DFT results

At the DD-r²SCAN level, Mo on Hf's site in monoclinic HfO2 [P21/c] (net spin 2 μB at charge -2 and 1 μB at charge -3) (remark: one charge is never the lowest (negative U); such values missed their lab check) shows a relaxation energy (charge -2, from the geometry of charge -3) of 1.45 eV, a Huang Rhys factor (charge -2, from the geometry of charge -3) of 52, an effective phonon energy (charge -2, along the -2/-3 configuration coordinate) of 24 meV and an effective phonon energy (charge -3, along the -2/-3 configuration coordinate) of 26 meV.